r2SCAN+rVV10 predicts that C35H24Cu2N2O14 in P-1, no. 2 has a distance to the convex hull of 213 meV atom⁻¹, an E_coh per atom of 5.34 eV per atom and a mass density of 1.65 g/cm^3.

r2SCAN meta-GGA predicts that Ba8Pt3Si43 in R32, no. 155 has a computed E_gap of 0.00 eV.